DFT results

TiSSe (space group P3m1), neutral Ti vacancy, 27-atom cell, from the pure elements / r²SCAN+rVV10 (remark: doubtful: it includes the strain energy of another functional's geometry) / formation enthalpy: 6.59 eV
PtCoO2 (space group R-3m), Cu substituting for Co, 25% Cu / PBE / DOS within ~0.4 eV of EF: 0.446 states/eV per atom / electron spin polarization in an energy window around EF: -20.19 % / maximum site-projected spin moment: 0.647 Bohr magnetons
Ba3SrAg8As8 (space group #139) / PBE / atomic volume: 23.8 Å³/atom
Ga7As3PSb3 (space group #1), Ga-site Be (site 4 of 7), 1/14 substitution / PBEsol (remark: doubtful: it includes the strain energy of another functional's geometry) / energy of substitution: 0.43 eV
indium bismuthide (InBi) (space group #129), (001) facet, 10.0 Å thin film / LDA (remark: doubtful: it includes the strain energy of another functional's geometry) / E_surf: 0.33 J m-2
rock-salt aluminum arsenide (space group #225) / PET-OMAD-S (machine-learned potential) / G_VRH: 30.41 GPa / modulus of elasticity (Hill average): 81.93 GPa / C11: 186.9 GPa / C12: 40.61 GPa / C44: 15.29 GPa [experiment: AlAs (F-43m): shear modulus 44 GPa, Young's modulus 116 GPa]
SnGeS2 (space group #11), 2D sheet, thickness 1 layer / rev-vdW-DF2 / enthalpy of formation: -0.42 eV atom⁻¹
AlB2N3(010) slab (space group #9), 12.1 Å thin film / HSE06@PBE / EA: 2.36 eV
CoNiO3 (space group #161) / PBEsol (remark: doubtful: it includes the strain energy of another functional's geometry) / enthalpy of formation: -1.02 eV atom⁻¹
Y3Ga2InN6 (space group #8) / PBEsol / average distance from Ga to its 6 nearest neighbors: 2.267 Å
Cd3BeS2Se2 (space group Cmm2), neutral Cd-on-Be antisite, 32-atom cell, from the pure elements / PBEsol / formation enthalpy: 0.57 eV
FeNiB2(010) slab (space group #31), 10.2 Å thin film / SevenNet-0 (machine-learned potential) / E_surf: 1.55 J m-2